Calculated properties

According to r²SCAN, AgLuEuS$_3$ (#12) has a D$_{calc}$ of 6.66 g/cm3, an energy relative to the most stable decomposition products of 32 meV per atom, a crystal binding energy relative to isolated atoms of 4.87 eV atom⁻¹ and a DOS at the Fermi level of 0.18 per eV per atom.